Computed values

With r²SCAN+U, we obtain for potassium ferrate (Pnma) a modulus of elasticity in shear of 16 GPa and a Young's modulus of 40 GPa. With r²SCAN+rVV10, we obtain for K₂AuBi (Cmcm) a modulus of elasticity in shear of 8 GPa and a Young's modulus of 21 GPa. With r²SCAN, we obtain for CuIn₄Se₆ (P1) a modulus of elasticity in shear of 14 GPa and a Young's modulus of 36 GPa. Measurements on CdS (P63mc) find a shear modulus of 15 GPa (hexagonal, 293 K, polycrystal average from single-crystal data) and a Young's modulus of 45 GPa. With r²SCAN+rVV10, we obtain for wurtzite cadmium sulfide a modulus of elasticity in shear of 16 GPa and a Young's modulus of 44 GPa. Calculations on TlBaAlTa₂Si₂O₁₂ (P2₁2₁2₁) with r²SCAN yield a modulus of elasticity in shear of 50 GPa and a Young's modulus of 126 GPa. With r²SCAN, we obtain for Hf₂ReB₂ (P4/mbm) a modulus of elasticity in shear of 181 GPa and a Young's modulus of 435 GPa. With r²SCAN+U, we obtain for Cu₂HgO₂ (C2/m) a modulus of elasticity in shear of 11 GPa and a Young's modulus of 30 GPa. With r²SCAN, we obtain for Pd₈Ge (I4/mmm) a modulus of elasticity in shear of 30 GPa and a Young's modulus of 85 GPa. With GGA-PBEsol, we obtain for Sc₂Ti₂WIn (P4/mmm) a modulus of elasticity in shear of 47 GPa and a Young's modulus of 122 GPa. With r²SCAN, we obtain for Ta₅CN₄ (P-6m2) a modulus of elasticity in shear of 244 GPa and a Young's modulus of 592 GPa. With r²SCAN+rVV10, we obtain for Sb₂TeSe₂ (R-3m) a modulus of elasticity in shear of 21 GPa and a Young's modulus of 53 GPa. With r²SCAN, we obtain for Y₄Mg₃Ag₁₀ (Cmce) a modulus of elasticity in shear of 29 GPa and a Young's modulus of 76 GPa. With GGA-PBEsol, we obtain for Zr₂Tc₂C₃ (C2/m) a modulus of elasticity in shear of 140 GPa and a Young's modulus of 350 GPa. With r²SCAN+U, we obtain for CrRhF6 (P312) a modulus of elasticity in shear of 52 GPa and a Young's modulus of 133 GPa. Calculations on MgNi4O8 (R-3m) with r²SCAN+U yield a modulus of elasticity in shear of 74 GPa and a Young's modulus of 183 GPa. With r²SCAN, we obtain for SiB₄O₈ (Pba2) a modulus of elasticity in shear of 148 GPa and a Young's modulus of 355 GPa. Calculations on Li₂MgMn₃GeAs₂ (P4/nmm) with r²SCAN yield a modulus of elasticity in shear of 35 GPa and a Young's modulus of 86 GPa. With r²SCAN, we obtain for Hf2Al5Si (P-4m2) a modulus of elasticity in shear of 102 GPa and a Young's modulus of 238 GPa. Calculations on Co₃Be₁₇Al₄ (P-43m) with r²SCAN yield a modulus of elasticity in shear of 148 GPa and a Young's modulus of 332 GPa. Calculations on Ca₂VO₄(O₂) (P2₁/c) with r²SCAN+U yield a modulus of elasticity in shear of 36 GPa and a Young's modulus of 94 GPa. Calculations on SrCuPF (P4/mmm) with r²SCAN+rVV10 yield a modulus of elasticity in shear of 44 GPa and a Young's modulus of 111 GPa. Calculations on WRe₁₄Ru (P-6m2) with r²SCAN yield a modulus of elasticity in shear of 175 GPa and a Young's modulus of 454 GPa. Calculations on Hg₃InS₄ (I-42m) with GGA-PBEsol yield a modulus of elasticity in shear of 9 GPa and a Young's modulus of 26 GPa. With r²SCAN, we obtain for IrSn (P-62m) a modulus of elasticity in shear of 81 GPa and a Young's modulus of 210 GPa.